First-principles data

According to HSE06 hybrid DFT, Rb2TlTb3S6 (C2/m) (at 1 GPa) (remark: doubtful: the k-points may have missed a band edge, or a crossing of bands) has a calculated band gap of 2.94 eV.

According to r2SCAN meta-GGA, ordered LaIr₂Ge₀.₅Si₁.₅ (P4̄m2) (-3.6% (001) biaxial strain) has a calculated band gap of 0.00 eV.

According to PBEsol+D3(BJ), Li2HgBr4 (Fmm2) has a calculated band gap of 2.56 eV.

At the HSE12s level, MoNbV2C3 (R3m) shows a calculated band gap of 0.00 eV.

At the B3LYP level, Ca₂GeS₄ (P2₁/m) shows a calculated band gap of 3.64 eV.

According to r2SCAN+D3(BJ), C3H5N3O8 (Cmc21) (-1% biaxial strain in the (001) plane) has a calculated band gap of 4.08 eV.

At the HSE06 hybrid DFT level, Nb2GaC MAX phase (P63/mmc) (-0.5% uniaxial strain along [0001]) shows a calculated band gap of 0.00 eV.

At the vdW-DF2 level, K₃AuSn₄ (Pmmn) (pressure: 3 GPa) shows a calculated band gap of 0.37 eV.